{"formula": "a Ga dangling bond (backed by three N) near the interface of Si3N4 on the polar faces of GaN", "case": "0.6 Å into the GaN from interface 1, the Ga face, (0001), of GaN against Si3N4, total charge 0, reaction: Ga-H + H′2 → Ga-H′ + HH′", "xc": "RPBE", "remark": "one path at one site in one model; the H2 is bound to the site; not checked against measurements", "initial-state energy E_IS referenced to the isolated neutral passivated dangling bond and H2(g) [eV]": 1.17, "transition-state energy relative to the isolated neutral passivated site and gas-phase H2 [eV]": 1.95}
{"formula": "N dangling bond (backed by two Si) near the interface of Si2N2O on Si(001)", "case": "4.7 Å into the amorphous Si2N2O from interface 2, total charge 0, reaction: N-H + H′2 → N-H′ + HH′", "xc": "r²SCAN+rVV10", "remark": "one path at one site in one model; not checked against measurements", "initial-state energy E_IS referenced to the isolated neutral passivated dangling bond and H2(g) [eV]": 0.69, "transition-state energy relative to the isolated neutral passivated site and gas-phase H2 [eV]": 3.40, "final-state energy minus the summed energies of the separate neutral passivated site and gas-phase H2 molecule [eV]": 0.69}
{"formula": "near-interface Si dangling bond with three O back-bonds at SiO2/Si-strained Si0.75Ge0.25(001)", "case": "3.6 Å into the amorphous SiO2 from interface 2, total charge 0, reaction: Si-H + H′2 → Si-H′ + HH′", "xc": "r²SCAN+rVV10", "remark": "one path at one site in one model; the same calculation in HSE06 missed its lab check", "initial-state energy E_IS referenced to the isolated neutral passivated dangling bond and H2(g) [eV]": 0.18, "transition-state energy relative to the isolated neutral passivated site and gas-phase H2 [eV]": 2.53, "final-state energy minus the summed energies of the separate neutral passivated site and gas-phase H2 molecule [eV]": -0.09}
{"formula": "Si DB with Si_2O backbonding near the interface of HfO2/SiO2/Si(001)", "case": "0.6 Å into the Si from interface 1, the upper (001) face of Si against SiO2, total charge 0, reaction: Si-H + H′2 → Si-H′ + HH′", "xc": "r²SCAN", "remark": "one path at one site in one model; the same calculation in HSE06 missed its lab check", "initial-state energy E_IS referenced to the isolated neutral passivated dangling bond and H2(g) [eV]": 0.57, "final-state energy minus the summed energies of the separate neutral passivated site and gas-phase H2 molecule [eV]": 0.09}
{"formula": "N(Si)2 dangling-bond defect near the interfaces of Si3N4 with the polar faces of Al0.25Ga0.75N", "case": "3.3 Å into the amorphous Si3N4 from interface 1, the metal face, (0001), of Al0.25Ga0.75N against Si3N4, total charge 0, reaction: N-H + H′2 → N-H′ + HH′", "xc": "r²SCAN+rVV10", "remark": "one path at one site in one model; not checked against measurements", "initial-state energy E_IS referenced to the isolated neutral passivated dangling bond and H2(g) [eV]": 0.34, "transition-state energy relative to the isolated neutral passivated site and gas-phase H2 [eV]": 2.16, "final-state energy minus the summed energies of the separate neutral passivated site and gas-phase H2 molecule [eV]": 0.34}
{"formula": "Ga dangling bond back-bonded to three N atoms near the interface of SiO2 on the polar faces of GaN", "case": "0.7 Å into the GaN from interface 1, the Ga face, (0001), of GaN against SiO2, total charge 0, reaction: Ga-H + H′2 → Ga-H′ + HH′", "xc": "HSE", "remark": "one path at one site in one model; an end point may not be fully relaxed; not checked against measurements", "initial-state energy E_IS referenced to the isolated neutral passivated dangling bond and H2(g) [eV]": 0.56}
{"formula": "dangling bond of Ge3≡Ge• type near the Ge(001)/GeO2 interface", "case": "0.9 Å into the Ge from interface 1, total charge 0, reaction: Ge-H + H′2 → Ge-H′ + HH′", "xc": "RPBE", "remark": "one path at one site in one model; not checked against measurements", "initial-state energy E_IS referenced to the isolated neutral passivated dangling bond and H2(g) [eV]": 0.51, "transition-state energy relative to the isolated neutral passivated site and gas-phase H2 [eV]": 3.23, "final-state energy minus the summed energies of the separate neutral passivated site and gas-phase H2 molecule [eV]": 0.38}
{"formula": "a Si dangling bond (backed by three O) near the interface of SiO2 on Si(001) (model 3)", "case": "3.6 Å into the amorphous SiO2 from interface 2, total charge 0, reaction: Si-H + H′2 → Si-H′ + HH′", "xc": "HSE", "remark": "one path at one site in one model; this method missed its lab check", "initial-state energy E_IS referenced to the isolated neutral passivated dangling bond and H2(g) [eV]": 0.37, "transition-state energy relative to the isolated neutral passivated site and gas-phase H2 [eV]": 2.72, "final-state energy minus the summed energies of the separate neutral passivated site and gas-phase H2 molecule [eV]": 0.02}
{"formula": "an O dangling bond (backed by one Si) near the interface of SiO2 on the polar faces of 4H-SiC", "case": "3.3 Å into the amorphous SiO2 from interface 1, the Si face, (0001), of 4H-SiC against SiO2, total charge 0, reaction: O-H + H′2 → O-H′ + HH′", "xc": "HISS", "remark": "one path at one site in one model; the same calculation in HSE06 missed its lab check", "initial-state energy E_IS referenced to the isolated neutral passivated dangling bond and H2(g) [eV]": 0.15, "transition-state energy relative to the isolated neutral passivated site and gas-phase H2 [eV]": 3.40, "final-state energy minus the summed energies of the separate neutral passivated site and gas-phase H2 molecule [eV]": 0.08}
{"formula": "N dangling bond (backed by two Si) near the interface of Si4O5N2 on Si(001)", "case": "3.7 Å into the amorphous Si4O5N2 from interface 2, total charge 0, reaction: N-H + H′2 → N-H′ + HH′", "xc": "HISS", "remark": "one path at one site in one model; not checked against measurements", "initial-state energy E_IS referenced to the isolated neutral passivated dangling bond and H2(g) [eV]": -0.01, "transition-state energy relative to the isolated neutral passivated site and gas-phase H2 [eV]": 3.57, "final-state energy minus the summed energies of the separate neutral passivated site and gas-phase H2 molecule [eV]": 0.14}
{"formula": "twofold-coordinated O with a dangling bond (bonded to two Hf) near the a-HfO2/monolayer-WS2 interface", "case": "1.1 Å into the amorphous HfO2 from interface 2, total charge 0, reaction: O-H + H′2 → O-H′ + HH′", "xc": "r²SCAN+rVV10", "remark": "one path at one site in one model; not checked against measurements", "initial-state energy E_IS referenced to the isolated neutral passivated dangling bond and H2(g) [eV]": 0.35, "transition-state energy relative to the isolated neutral passivated site and gas-phase H2 [eV]": 3.12, "final-state energy minus the summed energies of the separate neutral passivated site and gas-phase H2 molecule [eV]": 0.35}
{"formula": "near-interface N dangling bond in Al2O3/Al0.25Ga0.75N(0001) with two N-Ga back bonds and one N-Al back bond", "case": "1.1 Å into the Al0.25Ga0.75N from interface 2, the N face, (000-1), of Al0.25Ga0.75N against Al2O3, total charge 0, reaction: N-H + H′2 → N-H′ + HH′", "xc": "HISS", "remark": "one path at one site in one model; not checked against measurements", "initial-state energy E_IS referenced to the isolated neutral passivated dangling bond and H2(g) [eV]": 1.36, "transition-state energy relative to the isolated neutral passivated site and gas-phase H2 [eV]": 4.27, "final-state energy minus the summed energies of the separate neutral passivated site and gas-phase H2 molecule [eV]": 1.36}
{"formula": "trivalent Si center back-bonded to two Si atoms and one O atom near the Si(001)/HfO2 interface", "case": "0.6 Å into the Si from interface 2, the lower (001) face of Si against HfO2, total charge 0, reaction: Si-H + H′2 → Si-H′ + HH′", "xc": "RPBE", "remark": "one path at one site in one model; the reactants have a lower arrangement; the same calculation in HSE06 missed its lab check", "initial-state energy E_IS referenced to the isolated neutral passivated dangling bond and H2(g) [eV]": 0.78}
{"formula": "dangling bond of Si3≡Si• type near the Si(001)/Al2O3 interface", "case": "0.9 Å into the Si from interface 1, the upper (001) face of Si against Al2O3, total charge 0, reaction: Si-H + H′2 → Si-H′ + HH′", "xc": "HSE", "remark": "one path at one site in one model; this method missed its lab check", "initial-state energy E_IS referenced to the isolated neutral passivated dangling bond and H2(g) [eV]": 0.38, "final-state energy minus the summed energies of the separate neutral passivated site and gas-phase H2 molecule [eV]": 0.38}